Calculated properties

Within r2SCAN meta-GGA, a neutral Cu vacancy (site 1 of 4) in MgY3Cu8 [Cm] (36-atom cell) is found to have an average DOS within approximately ±0.4 eV of the Fermi level of 0.581 states/eV per atom.
The Sn_Si defect (site 3 of 5) in C5Ge2Si5 [No. 156] (1/20 substitution) was studied in rMS-RPBEl, where its average DOS within approximately ±0.4 eV of the Fermi level equals 0.112 states/eV per atom.